DFT results

O vacancy near the interface of orthorhombic HfO$_{2}$(100) on amorphous SiO$_{2}$, 1.8 Å into the orthorhombic HfO2 from interface 1, total charge 0, reaction: the O vacancy + H2 → 2 H on its cations by RPBE (remark: one path at one site in one model; an end point may not be fully relaxed; more than one step, with one saddle converged; not checked against measurements) -> E$_{a}$,fwd 0.54 eV